Within GW (G0W0 from PBEsol), C3H12AlN (space group R3m) (external pressure of 3 GPa) is found to have a computed bandgap of 8.06 eV.
Ag7Zr6F31 (space group R-3) (ε_[11-20] = -1%, uniaxial) was studied in HSE06, where its computed bandgap equals 4.87 eV.
Within GW (G0W0 from HSE06), InGaAl2N4 (space group P3m1) is found to have a computed bandgap of 2.76 eV.
CrAl3 (space group I4/mmm) was studied in mBEEF, where its computed bandgap equals 0.00 eV.
Within HSE06+D3(BJ), C10H10Cl4N2Pt (space group C2/m) (external pressure of 1.5 GPa) is found to have a computed bandgap of 2.09 eV.
DyPo (space group R-3m) (+2.4% biaxial strain parallel to (11-20)) was studied in PBEsol, where its computed bandgap equals 0.00 eV.
Within M06, B7N3P3As (space group Imm2) (+2.4% uniaxial strain along [001]) is found to have a computed bandgap of 2.29 eV.
Within HSE06, Pt2PbGe2 (space group P63/mmc) is found to have a computed bandgap of 0.00 eV.
Cu2GeP2 (space group I-42d) (in the unit cell of Cu2SiP2) was studied in r²SCAN, where its computed bandgap equals 0.00 eV.
Pt8Li (space group I4/mmm) was studied in HISS, where its computed bandgap equals 0.00 eV.
RhCu7 (space group Fm-3m) (-2% biaxial strain parallel to (001)) was studied in PBEsol, where its computed bandgap equals 0.00 eV.
MoSi7C8 (space group P3m1) was studied in HSE06, where its computed bandgap equals 0.00 eV.
Within vdW-DF, Zr8Co2N (space group C2/m) (ε_[010] = +1.2%, uniaxial) is found to have a computed bandgap of 0.00 eV.
Within GLLB-SC, S (space group P3221) (+1% uniaxial strain along [0001]) is found to have a computed bandgap of 3.58 eV. Experiment gives unstrained S (Fddd) a band gap of 2.65 eV (direct).
WSTe (space group P63mc) was studied in HSE06@PBE, where its computed bandgap equals 1.00 eV.
Cu2HgPbS2Se2 (space group Fmm2) (in the unit cell of Cu2HgGeS2Se2) was studied in v2-sregTM, where its computed bandgap equals 0.00 eV.